Computed values

TiZrCr₂N₄ in C2/m, spins 120° spiral
functional: GGA-PBEsol
net magnetic moment μ: 0.00 μB/atom

Ni₂MoNbTi₄ in P4/mmm
functional: HSE
theoretical electronic band gap: 0.00 eV